Computed values

At the r2SCAN + spin-orbit coupling level, InS$_{3}$Si (space group P$\bar{3}$1m, no. 162) shows a thermoelectric power of the undoped crystal at 900 K of -597 μV K⁻¹.
According to HSE06 + spin-orbit coupling, CdSe$_{2}$Zn (space group P3m1, no. 156) has a thermoelectric power of the undoped crystal at 900 K of -705 μV K⁻¹.
According to HSE06 + spin-orbit coupling, AsTeTi (space group Immm, no. 71) has a thermoelectric power of the undoped crystal at 300 K of 12 μV K⁻¹, a thermoelectric power of the undoped crystal at 600 K of 13 μV K⁻¹ and a thermoelectric power of the undoped crystal at 900 K of 4 μV K⁻¹.
According to r2SCAN+U + spin-orbit coupling, Li$_{2}$NiO$_{3}$ (space group C2/m, no. 12) has an intrinsic thermopower along the most conductive direction at 900 K of -405 μV K⁻¹, a zero-doping Seebeck coefficient at 900 K in the second most conductive principal direction of -367 μV K⁻¹ and a 900 K undoped thermopower along the axis of third-highest σ of -299 μV K⁻¹.
At the r2SCAN + spin-orbit coupling level, Br$_{7}$STa$_{3}$ (space group Cm, no. 8) (remark: The undoped crystal's own electrons and holes change the coefficient by 10 μV/K or more up to 10¹⁸ per cm³ at 600 K and up to 10¹⁹ at 900 K, and the second set's often at heavier doping and lower temperature too. Those values, of which some even have their sign reversed, hang on the gap, and on giving electrons and holes the same relaxation time. r2SCAN usually makes a gap too narrow. HSE06 gives these bands a gap of 1.58 eV; The holes are so heavy that they may hop rather than move in bands, which the calculation assumes) shows a thermoelectric power of the undoped crystal at 600 K of -430 μV K⁻¹ and a thermoelectric power of the undoped crystal at 900 K of -320 μV K⁻¹.
According to r2SCAN + spin-orbit coupling, Ag$_{2}$Te (space group P2$_{1}$2$_{1}$2$_{1}$, no. 19) (remark: The undoped crystal's own electrons and holes change the coefficient by 10 μV/K or more up to 10²⁰ per cm³ at 300 K, up to 10²⁰ at 600 K and up to 10²⁰ at 900 K, and the second set's often at heavier doping and lower temperature too. Those values, of which some even have their sign reversed, hang on the overlap, and on giving electrons and holes the same relaxation time. r2SCAN can close a real gap. HSE06 gives these bands no gap) has an intrinsic Seebeck coefficient along the a axis at 300 K of 2 μV K⁻¹, an intrinsic Seebeck coefficient along the a axis at 600 K of -5 μV K⁻¹, an intrinsic Seebeck coefficient along the a axis at 900 K of -10 μV K⁻¹, an intrinsic Seebeck coefficient along the b axis at 300 K of -3 μV K⁻¹, an intrinsic Seebeck coefficient along the b axis at 600 K of -17 μV K⁻¹ and an intrinsic Seebeck coefficient along the b axis at 900 K of -29 μV K⁻¹.
According to r2SCAN + spin-orbit coupling, Ba$_{2}$O$_{2}$SeTeZn$_{2}$ (space group P3m1, no. 156) has an intrinsic Seebeck coefficient along the a axis at 600 K of -240 μV K⁻¹, an intrinsic Seebeck coefficient along the a axis at 900 K of -223 μV K⁻¹, a Seebeck coefficient S$_{c}$ of the undoped material at 600 K of -1121 μV K⁻¹ and a Seebeck coefficient S$_{c}$ of the undoped material at 900 K of -769 μV K⁻¹.
According to r2SCAN + spin-orbit coupling, GaS$_{3}$Si (space group P$\bar{3}$1m, no. 162) has a thermoelectric power of the undoped crystal at 900 K of -344 μV K⁻¹.
At the r2SCAN + spin-orbit coupling level, OSc$_{2}$Se$_{2}$ (space group C2/m, no. 12) shows a thermoelectric power of the undoped crystal at 900 K of 88 μV K⁻¹.
According to HSE06 + spin-orbit coupling, monoclinic BaBiO$_{3}$ (space group C2/m, no. 12) has an intrinsic thermopower along the most conductive direction at 600 K of -187 μV K⁻¹, an intrinsic thermopower along the most conductive direction at 900 K of -130 μV K⁻¹, a zero-doping Seebeck coefficient at 600 K in the second most conductive principal direction of -10 μV K⁻¹, a zero-doping Seebeck coefficient at 900 K in the second most conductive principal direction of -30 μV K⁻¹, a 600 K undoped thermopower along the axis of third-highest σ of -327 μV K⁻¹ and a 900 K undoped thermopower along the axis of third-highest σ of -202 μV K⁻¹.
According to r2SCAN + spin-orbit coupling, GeNiS$_{3}$ (space group C2/m, no. 12) (remark: The undoped crystal's own electrons and holes change the coefficient by 10 μV/K or more up to 10¹⁹ per cm³ at 900 K, and the second set's often at heavier doping and lower temperature too. Those values, of which some even have their sign reversed, hang on the gap, and on giving electrons and holes the same relaxation time. r2SCAN usually makes a gap too narrow) has a thermoelectric power of the undoped crystal at 600 K of -580 μV K⁻¹ and a thermoelectric power of the undoped crystal at 900 K of -432 μV K⁻¹.
According to HSE06 + spin-orbit coupling, Li2BaSi (space group Pmmn) has a thermoelectric power of the undoped crystal at 300 K of 22 μV K⁻¹, a thermoelectric power of the undoped crystal at 600 K of 20 μV K⁻¹ and a thermoelectric power of the undoped crystal at 900 K of 15 μV K⁻¹.